First-principles data

According to r²SCAN, Sn3InRh (C2/m, No. 12) has a mean atoms-in-molecules (AIM) basin volume for Rh of 20.7 Å3, a mean atoms-in-molecules (AIM) basin volume for In of 22.3 Å3 and a mean atoms-in-molecules (AIM) basin volume for Sn of 25.1 Å3.
At the r²SCAN level, Zn2Co3La8 (P2/m, No. 10) shows a plasma frequency of 1.80 eV, a root-mean-square Fermi velocity of 2.39 ×10⁵ m/s, a resistivity–mean free path product (ρλ) of 38.7 ×10⁻¹⁶ Ω m², a minimum plasma frequency of 1.66 eV, a largest principal value of ωp of 1.92 eV and a best-axis ρλ of 34.4 ×10⁻¹⁶ Ω m².
According to r²SCAN, MgZn2-type Tc2Ho has an elastic modulus c11 of 198 GPa, an elastic modulus c12 of 193 GPa, an elastic modulus c13 of 149 GPa, an elastic modulus c33 of 241 GPa and an elastic modulus c44 of 6.3 GPa.
According to r²SCAN, Co3Hf2Si4 (Cmce, No. 64) has a ΔHf of -0.69 eV/atom.